1. NiAs-type SnCu (space group P6_3/mmc), (10-10) biaxial strain, ε = -2.4%: TM electronic density of states near the Fermi level (within about 0.2 eV) 0.313 states/eV per atom, average v_F 11.51 10⁵ m/s, average in-plane normal stress (+ tensile, − compressive) -3.362 GPa
2. TiMo3C2N2 (space group I4/mmm): HSE06 electronic density of states near the Fermi level (within about 0.2 eV) 0.475 states/eV per atom
3. orthorhombic hafnium indium nitride (Hf3InN) (space group Pmmm): mBEEF electronic density of states near the Fermi level (within about 0.2 eV) 0.612 states/eV per atom
4. rhombohedral vanadium disulfide (space group R-3m): r²SCAN electronic density of states near the Fermi level (within about 0.2 eV) 0.317 states/eV per atom, average v_F 1.580 10⁵ m/s, spin polarization P close to the Fermi level 58.85 %, maximum site-projected spin moment 1.135 μ_B
5. monoclinic HfSi4C3Ge2 (space group Cm): PBEsol electronic density of states near the Fermi level (within about 0.2 eV) 0.287 states/eV per atom
6. rhombohedral gold tin antimonide (Au2SnSb) (space group R3m): MS1 electronic density of states near the Fermi level (within about 0.2 eV) 0.445 states/eV per atom, average v_F 9.833 10⁵ m/s
7. tetragonal titanium zirconium germanide (TiZrGe) (space group I4/mmm): r2SCAN+SOC electronic density of states near the Fermi level (within about 0.2 eV) 0.648 states/eV per atom
8. Ni2B (space group P63/mmc): AM05 electronic density of states near the Fermi level (within about 0.2 eV) 0.621 states/eV per atom
9. Heusler YCu2In (space group Fm-3m): r²SCAN electronic density of states near the Fermi level (within about 0.2 eV) 0.326 states/eV per atom, average v_F 6.959 10⁵ m/s
10. tetragonal intermetallic Sc2RuZn2 (space group I4/mmm): TM electronic density of states near the Fermi level (within about 0.2 eV) 0.315 states/eV per atom
11. cubic intermetallic AgZrRuRh (space group F-43m), at the lattice parameters of MgZrRuRh: r2SCAN-L electronic density of states near the Fermi level (within about 0.2 eV) 1.088 states/eV per atom, average v_F 2.615 10⁵ m/s
12. D022 TaNi3, (001) biaxial strain, ε = -3.6%: HSE06 electronic density of states near the Fermi level (within about 0.2 eV) 0.247 states/eV per atom, average v_F 6.424 10⁵ m/s, E_strain 41.10 meV per atom, average in-plane normal stress (+ tensile, − compressive) -16.56 GPa
13. Sc4As3S (space group Cmmm): MS-PBEl electronic density of states near the Fermi level (within about 0.2 eV) 0.224 states/eV per atom
14. orthorhombic barium gallium silicide (Ba2GaSi) (space group Amm2): r²SCAN electronic density of states near the Fermi level (within about 0.2 eV) 0.681 states/eV per atom, average v_F 2.488 10⁵ m/s, direction-averaged ω_p 2.088 eV, ρ_0λ averaged over transport directions 31.53 10⁻¹⁶ Ω m²
15. hexagonal intermetallic TiRhAl2 (space group P-6m2): HSE06 electronic density of states near the Fermi level (within about 0.2 eV) 0.458 states/eV per atom, average v_F 5.667 10⁵ m/s
16. hexagonal barium silver germanide (BaAg2Ge3) (space group P6/mmm): r²SCAN (remark: doubtful) electronic density of states near the Fermi level (within about 0.2 eV) 0.421 states/eV per atom
17. monoclinic vanadium rhenium antimonide (VReSb4) (space group Cm): r²SCAN electronic density of states near the Fermi level (within about 0.2 eV) 0.557 states/eV per atom
18. cubic intermetallic SrCu2 (space group Fd-3m), at the lattice parameters of SrPt2: PBEsol electronic density of states near the Fermi level (within about 0.2 eV) 0.665 states/eV per atom
19. VCo3 (space group Pm-3m): r²SCAN electronic density of states near the Fermi level (within about 0.2 eV) 0.640 states/eV per atom, average v_F 3.142 10⁵ m/s
20. orthorhombic intermetallic YNi4Ga (space group Cmmm), at the lattice parameters of YNi4Si: MS1 electronic density of states near the Fermi level (within about 0.2 eV) 0.520 states/eV per atom
21. Cu4ZnGe2 (space group P4/mmm): optB88-vdW electronic density of states near the Fermi level (within about 0.2 eV) 0.254 states/eV per atom
22. tetragonal intermetallic CaCu2In (space group P4/mmm): r²SCAN electronic density of states near the Fermi level (within about 0.2 eV) 0.383 states/eV per atom, average v_F 7.869 10⁵ m/s, direction-averaged ω_p 7.243 eV, ω_p (basal plane) 6.154 eV, c-axis Drude plasma frequency 9.035 eV, ρ_0λ averaged over transport directions 9.346 10⁻¹⁶ Ω m²
23. tetragonal intermetallic PtLiZn (space group I4mm), at the lattice parameters of PtAuZn: PBEsol electronic density of states near the Fermi level (within about 0.2 eV) 0.266 states/eV per atom, average v_F 8.481 10⁵ m/s, direction-averaged ω_p 5.965 eV, ω_p (basal plane) 6.305 eV, c-axis Drude plasma frequency 5.216 eV, ρ_0λ averaged over transport directions 12.42 10⁻¹⁶ Ω m²
24. tetragonal cobalt platinum silicide (CoPtSi4) (space group P4/mmm): HSE06 electronic density of states near the Fermi level (within about 0.2 eV) 0.198 states/eV per atom